Computed values

crystal; symmetry; theory; Debye average elastic wave velocity (vm) [km/s]; longitudinal sound velocity along the fastest direction [km/s]; lowest elastic wave velocity along any direction [km/s]; Zac (polycrystalline) [MRayl]; Cahill minimum thermal conductivity κ_min at 300 K [W/mK]
BaZnCl4; Pbcn; r2SCAN; 2.02; 3.80; 1.46; 11.9; 0.41
Ga3AlN4; Pm; r2SCAN; 5.16; 8.61; 4.33; 44.2; 1.44
monoclinic silver orthovanadate; -; r2SCAN; 1.61; 4.68; 1.02; 23.6; 0.59
V2CoMgBa2F14; C2/c, no. 15; r2SCAN+U; 2.60; 5.43; 1.86; 21.6; 0.85
Sn2Te5; C2/m; r2SCAN; 1.35; 2.98; 0.91; 12.4; 0.24
Ga4GeSb2Te; I-4, no. 82; r2SCAN; 2.76; 4.50; 2.12; 23.1; 0.54
Ni2GeO4; Fd-3m; r2SCAN+U; 4.35; 7.49; 3.69; 44.6; 1.40
HgMgTe2; P-4m2, no. 115; r2SCAN+rVV10; 1.66; 3.35; 1.13; 18.4; 0.32